DFT results

crystal & space group & case & observed & functional & remark & result \\
\hline
Y3AsTe2 & I4/mmm & - & - & r2SCAN & - & average surface energy of the equilibrium crystal shape 0.38 J/m²; proportion of the equilibrium particle surface occupied by the dominant facet type 51 %; flatness of the equilibrium crystal habit 1.93; elongation of the Wulff shape 1; sphericity of the equilibrium crystal shape 0.77; nanoparticle formation energy (size 5 nm) -1.553 eV per atom \\
Er-Pt compound Er5Pt3 & P6_3/mcm & (10-10) surface plane & - & r2SCAN & - & γ_surf 1.24 J/m² \\
barium scandium oxide Ba3Sc2O6 & I4/mmm & - & - & r2SCAN+rVV10 & - & cell volume per atom 16.6 Å³/atom \\
C12N2F10 & C2/c & (100) surface plane & - & r2SCAN+rVV10 & - & valence band maximum below the vacuum level 6.09 eV \\
calcium molybdenum oxide CaMo2O4 & Pnma & (100) surface plane & - & r2SCAN+U & - & adsorption energy of atomic hydrogen on a surface anion -0.37 eV \\
barium protactinium oxide BaPaO3 & Pm-3m & - & - & r2SCAN+rVV10 & - & calculated band gap 0.19 eV \\
Ca2MnF6 & P42/mnm & - & - & r2SCAN+U+rVV10 & - & K0 69 GPa \\
Ta8B11 & Imm2 & (107) surface & - & r2SCAN & - & γ_surf 3.10 J/m² \\
yttrium tantalum nitride YTaN2 & Pnma & - & - & r2SCAN & - & cell volume per atom 12.5 Å³/atom \\
YPt3Al2 & P63/mmc & (0001) surface & - & r2SCAN & - & ΔE_F* (r2SCAN) -3.022 eV \\
gadolinium bismuth chromium oxide GdBiCr2O8 & I-4m2 & - & - & r2SCAN+rVV10 & the magnetic order is undecided & magnetic moment 0.42 μ_B/atom \\
barium lanthanum telluride BaLaTe4 & Pmma & (201) surface plane & - & r2SCAN & - & E_vac − EF 4.23 eV \\
K3Ca2TaO6 & C2/m & (10-1) surface & - & r2SCAN & - & valence band maximum below the vacuum level 3.71 eV \\
olivine-type Cd2GeO4 & Pnma & - & band gap 3.15 eV (indirect) & HSE06 & - & calculated band gap 2.80 eV \\
Bi2(SeO3)3 & P2_1/c & substitutional In impurity at the Se site & - & r2SCAN, against HSE06's band edges & - & donor transition level below the conduction band minimum 3.52 eV; acceptor level above the VBM 1.25 eV; depth of the defect's deepest level from the nearer band edge 1.70 eV \\
Cd2GeS4 & I-4 & - & - & r2SCAN & - & enthalpy of formation -0.63 eV per atom \\
La4S2Br3 & P-3m1 & - & - & r2SCAN+rVV10 & - & magnetic moment 0.00 μ_B/atom \\
ordered Mg0.5Cd0.5SnSb2 & I-4 & - & - & HSE06 & - & calculated band gap 0.65 eV \\
Cs-Au compound Cs3Au & C2/m & - & - & r2SCAN & - & magnetic moment 0.00 μ_B/atom \\
Ta-In compound Ta11In4 & P2/m & (001) surface plane & - & r2SCAN & on the first side of (001), with the saddle 0.60 eV below the gas & energy barrier for dissociating gaseous H2 on the surface (r²SCAN) 0 eV \\
sodium zinc bromide Na2ZnBr4 & Pnma & - & - & HSE06 & - & calculated direct band gap 5.13 eV; bandgap calculated with spin–orbit coupling (SOC) 4.96 eV \\
Mn2RuSn3 & Cmmm & - & - & r2SCAN & - & cell volume per atom 19.9 Å³/atom \\
Au3Bi5Sb & P31m & - & - & r2SCAN+D4 & - & enthalpy of formation 0.01 eV per atom \\
sodium iron fluoride Na2FeF5 & C2/c & (110) surface plane & - & r2SCAN & - & γ_surf 0.43 J/m² \\